compound, symmetry, theory, density of states within about 0.2 eV of the Fermi level [states/eV per atom]
Hf2Ti3N5, I4/mmm, rSCAN, 0.402